According to RPBE+D3, Cd₂Mg₃Te₆Zn (P31m, #157) (remark: doubtful: it includes the strain energy of another functional's geometry) has a mixing enthalpy with respect to P3m1 MgZnTe₂ and P3m1 MgCdTe₂ of -3.717 meV per atom.